r2SCAN meta-GGA run on Sc2SeS in R3m finished: interband contribution to ε2 at 3 eV = 3.6, interband contribution to ε2 at 5 eV = 6.3
r2SCAN meta-GGA run on Mo1 Ni1 Pt1 Rh1 in I-4m2, #119 finished: interband contribution to ε2 at 0.5 eV = 48, interband contribution to ε2 at 0.75 eV = 53, interband contribution to ε2 at 1 eV = 40, interband contribution to ε2 at 1.25 eV = 45, interband contribution to ε2 at 1.5 eV = 48, interband contribution to ε2 at 2 eV = 45
r2SCAN meta-GGA run on Ni2 Sb1 Sn1 Ti2 in R3m, #160 finished: interband contribution to ε2 at 0.5 eV = 3.6, interband contribution to ε2 at 0.75 eV = 3.4, interband contribution to ε2 at 1 eV = 2.2, interband contribution to ε2 at 1.25 eV = 2.3, interband contribution to ε2 at 1.5 eV = 13, interband contribution to ε2 at 2 eV = 21
r2SCAN meta-GGA run on SrLa3Pd8 in R3m finished: interband contribution to ε2 at 3 eV = 18, interband contribution to ε2 at 5 eV = 8.2
r2SCAN meta-GGA run on Zr4PSe5 in C2/m finished: interband contribution to ε2 at 0.5 eV = 5.8, interband contribution to ε2 at 0.75 eV = 0.81, interband contribution to ε2 at 1 eV = 3.7, interband contribution to ε2 at 1.25 eV = 13, interband contribution to ε2 at 1.5 eV = 14, interband contribution to ε2 at 2 eV = 14
r2SCAN meta-GGA run on BaRh2Sb2 in P4/nmm finished: interband contribution to ε2 at 0.5 eV = 51, interband contribution to ε2 at 0.75 eV = 39, interband contribution to ε2 at 1 eV = 27, interband contribution to ε2 at 1.25 eV = 27, interband contribution to ε2 at 1.5 eV = 12, interband contribution to ε2 at 2 eV = 10
r2SCAN meta-GGA run on Au4 Hf1 Mg1 in C2/m, #12 finished: interband contribution to ε2 at 3 eV = 12, interband contribution to ε2 at 5 eV = 8.9
r2SCAN meta-GGA run on Ag5 Al1 Y6 in Cmmm, #65 finished: interband contribution to ε2 at 3 eV = 7.3, interband contribution to ε2 at 5 eV = 4.8
r2SCAN meta-GGA run on Sc3SiSe2 in Immm finished: interband contribution to ε2 at 3 eV = 9.6, interband contribution to ε2 at 5 eV = 6.0
r2SCAN meta-GGA run on MgGa2 in Cmmm finished: interband contribution to ε2 at 3 eV = 8.7, interband contribution to ε2 at 5 eV = 1.9
r2SCAN+rVV10 run on In4SnBi4 in I4/m finished: interband contribution to ε2 at 3 eV = 12, interband contribution to ε2 at 5 eV = 2.7
r2SCAN meta-GGA run on La2 Ni2 Sb1 in P4/mbm, #127 finished: interband contribution to ε2 at 0.5 eV = 46, interband contribution to ε2 at 0.75 eV = 34, interband contribution to ε2 at 1 eV = 33, interband contribution to ε2 at 1.25 eV = 37, interband contribution to ε2 at 1.5 eV = 32, interband contribution to ε2 at 2 eV = 20
r2SCAN meta-GGA run on La3 Sn5 in Cmcm, #63 finished: interband contribution to ε2 at 3 eV = 17, interband contribution to ε2 at 5 eV = 8.5
r2SCAN meta-GGA run on Ba2 Ge4 Rh1 Zn3 in P-4m2, #115 finished: interband contribution to ε2 at 3 eV = 9.7, interband contribution to ε2 at 5 eV = 8.5
r2SCAN+rVV10 run on Ba6 Br5 Ga1 in C2/m, #12 finished: interband contribution to ε2 at 3 eV = 2.5, interband contribution to ε2 at 5 eV = 1.6
r2SCAN meta-GGA run on Na1 S2 Sn1 in R-3m, #166 finished: interband contribution to ε2 at 0.5 eV = 0.00, interband contribution to ε2 at 0.75 eV = 0.00, interband contribution to ε2 at 1 eV = 0.00, interband contribution to ε2 at 1.25 eV = 0.00, interband contribution to ε2 at 1.5 eV = 0.00, interband contribution to ε2 at 2 eV = 0.06
r2SCAN meta-GGA run on As2 Ni1 Pd1 Sr1 in I-4m2, #119 finished: interband contribution to ε2 at 3 eV = 7.8, interband contribution to ε2 at 5 eV = 7.1
r2SCAN meta-GGA run on S3 Se2 Si1 Y6 in C2/m, #12 finished: interband contribution to ε2 at 3 eV = 5.1, interband contribution to ε2 at 5 eV = 4.9
r2SCAN meta-GGA run on MgZn2-type ThTc2 finished: interband contribution to ε2 at 3 eV = 27, interband contribution to ε2 at 5 eV = 12
r2SCAN meta-GGA run on As2 Mg1 Zr1 in R-3m, #166 finished: interband contribution to ε2 at 3 eV = 7.4, interband contribution to ε2 at 5 eV = 9.3
r2SCAN meta-GGA run on Mg1 Pt3 Zn2 in Cmmm, #65 finished: interband contribution to ε2 at 0.5 eV = 25, interband contribution to ε2 at 0.75 eV = 20, interband contribution to ε2 at 1 eV = 13, interband contribution to ε2 at 1.25 eV = 14, interband contribution to ε2 at 1.5 eV = 17, interband contribution to ε2 at 2 eV = 15
r2SCAN meta-GGA run on Ga3 Mg7 in C2/m, #12 finished: interband contribution to ε2 at 0.5 eV = 126, interband contribution to ε2 at 0.75 eV = 75, interband contribution to ε2 at 1 eV = 51, interband contribution to ε2 at 1.25 eV = 50, interband contribution to ε2 at 1.5 eV = 38, interband contribution to ε2 at 2 eV = 27
r2SCAN meta-GGA run on Cu1 Mo3 Ti4 in Pmmm, #47 finished: interband contribution to ε2 at 0.5 eV = 116, interband contribution to ε2 at 0.75 eV = 78, interband contribution to ε2 at 1 eV = 56, interband contribution to ε2 at 1.25 eV = 32, interband contribution to ε2 at 1.5 eV = 24, interband contribution to ε2 at 2 eV = 24
r2SCAN meta-GGA run on Nd1 Tl1 Zn1 in P63/mmc, #194 finished: interband contribution to ε2 at 3 eV = 14, interband contribution to ε2 at 5 eV = 8.6